Computed values

formula & case & functional & remark & result \\
\hline
monoclinic (P21/c) Hf0.5Zr0.5O2 with Ge on 18.8% of the cation sites & stress-free, one quasi-random Hf13Zr13Ge6O64 cell & r²SCAN+rVV10 & not checked against measurements; the polar phase is strongly distorted; the monoclinic phase is strongly distorted & total energy difference with respect to the polar Pca2_1 polymorph -33.7 meV per formula unit \\
near-interface Mg_In plus H in an a-Al$_{2}$O$_{3}$/a-In$_{3}$GaZn$_{2}$O$_{8}$ stack & depth in a-In$_{3}$GaZn$_{2}$O$_{8}$ = 2.4 Å, relative to interface 1 & HISS & one site in one model; shallow levels aren't counted & stable charge state at the VBM of amorphous In$_{3}$GaZn$_{2}$O$_{8}$ 2 e; stable charge state at the CBM of amorphous In$_{3}$GaZn$_{2}$O$_{8}$ 0.00 e \\
vacuum-separated Hf$_{0.5}$Zr$_{0.5}$O$_{2}$ (001) slab containing 6 cation planes and constructed from the tetragonal structure (space group P42/nmc) & 2 H$_{2}$O adsorbed on each side of the slab per 26 Å² cell, Hf and Zr on alternating planes, indexed to a 3.6 × 3.6 × 5.2 Å bulk cell & r²SCAN+rVV10 & not checked against measurements; it may have no barrier to the lower form; only metastable & layer-averaged cation Bader charge (cation layer 1 from the surface, mean of top and bottom) 2.66 e; layer-averaged cation Bader charge (cation layer 2 from the surface, mean of top and bottom) 2.67 e; layer-averaged cation Bader charge (cation layer 3 from the surface, mean of top and bottom) 2.67 e \\
amorphous indium gallium zinc oxide with an atomic ratio of In:Ga:Zn = 5:1:3 & O atom (bonded to 1 In, 1 Ga and 1 Zn; to 2 In, 1 Ga and 1 Zn without the defect; 3.15 Å from the defect) at an O vacancy holding one H (charge -1; as H on metal; the missing O was bonded to 3 In and 1 Zn; nearest metals In at 1.7 Å, Zn at 2.1 Å, In at 2.5 Å, In at 2.6 Å and In at 3.4 Å) & HSE06 on r²SCAN geometries & such values missed their lab check; a learned potential made the glass; it may ionize in a larger cell; metals trap two of the electrons, and in HSE06 such forms are almost never as stable as charge +1 & ¹⁷O quadrupolar coupling constant C_Q 6.03 MHz \\